Simulation summary

At the PET-OMat-S (machine-learned potential) level, Ga2 In1 N3 (P6₃mc) (uniaxial ε_[112̄0] = +3%, ε_⊥ = 0) shows an E_strain of 9.271 meV/atom and a σ_uniaxial (tensile > 0) of 7.251 GPa.

At the MEAM (force field) level, MnFe2Ni9 (P-3m1) (+0.75% biaxial strain in the (0001) plane) shows an E_strain of 1.323 meV/atom and an average in-plane stress (tensile positive) of 2.469 GPa.

At the PW91 level, Ba1 O6 Pb1 Zr2 (Pmm2) (under biaxial strain of +3% in the (001) plane) shows an E_strain of 21.75 meV/atom and an average in-plane stress (tensile positive) of 7.406 GPa.

According to MACE-MPA-0 (machine-learned potential), Ca3 Mn2 O7 (Cmcm) (under biaxial strain of -2.4% in the (001) plane) has an E_strain of 12.06 meV/atom and an average in-plane stress (tensile positive) of -7.220 GPa.

At the SevenNet-0+D3(BJ) (machine-learned potential) level, Y2OTe2 (P-6m2) (+2% uniaxial strain along [0001], other dimensions held) shows an E_strain of 4.566 meV/atom and a σ_uniaxial (tensile > 0) of 2.701 GPa.

At the GFN1-xTB (tight binding) level, Al1 Ga2 P3 (I4̄m2) (under biaxial strain of -1% in the (110) plane) shows an E_strain of 1.479 meV/atom and an average in-plane stress (tensile positive) of -1.090 GPa.

According to r2SCAN, LaYO3 (P3m1) (-1.5% biaxial strain in the (10-10) plane) has an E_strain of 2.328 meV/atom and an average in-plane stress (tensile positive) of -1.580 GPa.

At the PET-MAD-S 1.6 (machine-learned potential) level, cubic perovskite LaAlO₃ (under biaxial strain of +0.8% in the (001) plane) shows an E_strain of 1.618 meV/atom and an average in-plane stress (tensile positive) of 2.942 GPa.

At the PET-OMAD-S (machine-learned potential) level, Ag2 Ga1 In1 S4 (I4̄) (shear strain of +1.8% between the [001] and [100] directions) shows an E_strain of 0.508 meV/atom and a shear stress of 0.409 GPa.

According to PET-OMat-S (machine-learned potential), β-Si₃N₄ (shear strain of +1.5% between the [11̄00] and [112̄0] directions) has an E_strain of 0.839 meV/atom and a shear stress of 1.684 GPa.

According to PBEsol, rock-salt AgCl (Fm-3m) (+2.4% biaxial strain in the (111) plane) has an E_strain of 1.774 meV/atom and an average in-plane stress (tensile positive) of 0.616 GPa.

At the SevenNet-l3i5 (machine-learned potential) level, zinc-blende ZnS (F4̄3m) (uniaxial ε_[110] = -2.4%, ε_⊥ = 0) shows an E_strain of 4.426 meV/atom and a σ_uniaxial (tensile > 0) of -2.964 GPa.

At the rigid-ion Morse (force field) level, tetragonal SrSnO₃ (uniaxial ε_[001] = +2.25%, ε_⊥ = 0) shows an E_strain of 5.714 meV/atom and a σ_uniaxial (tensile > 0) of 5.838 GPa.

At the GFN1-xTB (tight binding) level, Co1 Ni1 Si4 (R3̄m) (under biaxial strain of -0.5% in the (101̄0) plane) shows an E_strain of 0.323 meV/atom and an average in-plane stress (tensile positive) of -0.774 GPa.

According to PET-OMat-S (machine-learned potential), Cu5 Fe1 Se6 (P3m1) (under biaxial strain of -3% in the (0001) plane) has an E_strain of 10.73 meV/atom and an average in-plane stress (tensile positive) of -2.994 GPa.

According to PBEsol, Li2 Nb1 O6 Ta1 (R3) (-0.8% strain applied along the [112̄0] axis) has an E_strain of 0.481 meV/atom and a σ_uniaxial (tensile > 0) of -1.508 GPa.

At the PBE+D3(BJ) level, Cd3 Hg2 S2 Te3 (Cm) (+3% equibiaxial strain in (001), other strain components zero) shows an E_strain of 15.53 meV/atom and an average in-plane stress (tensile positive) of 2.486 GPa.

According to PET-OMAD-S (machine-learned potential), Na2TiMoO6 (R3) (+1.5% biaxial strain in the (0001) plane) has an E_strain of 3.778 meV/atom and an average in-plane stress (tensile positive) of 3.435 GPa.

At the r2SCAN+D4 level, γ-Mg₂SiO₄ (shear strain of +5.4% between the [001] and [110] directions) shows an E_strain of 11.91 meV/atom and a shear stress of 7.602 GPa.

According to SevenNet-0 (machine-learned potential), Hf1 O8 Ti2 Zr1 (Pmm2) (shear strain of +3.6% between the [010] and [001] directions) has an E_strain of 1.577 meV/atom and a shear stress of 1.115 GPa.

According to PET-OMat-S (machine-learned potential), Hg3 Ni4 Sn3 (P2/m) (+1.5% equibiaxial strain in (001), other strain components zero) has an E_strain of 5.233 meV/atom and an average in-plane stress (tensile positive) of 2.900 GPa.

At the SevenNet-l3i5 (machine-learned potential) level, Al1 C3 Hf2 W2 (P3̄m1) (+3% equibiaxial strain in (0001), other strain components zero) shows an E_strain of 28.55 meV/atom and an average in-plane stress (tensile positive) of 10.91 GPa.

At the PBEsol level, ordered Ga₀.₈₇₅Al₀.₁₂₅Sb (Pmm2) (under biaxial strain of -2.4% in the (001) plane) shows an E_strain of 9.419 meV/atom and an average in-plane stress (tensile positive) of -2.211 GPa.

According to PET-OMat-S (machine-learned potential), a sheet of NiFePBr (-1.6% uniaxial strain in its plane, at right angles to a shortest lattice vector) has an E_strain of 0.782 meV/atom and a uniaxial membrane stress (negative in compression) of -0.465 N/m.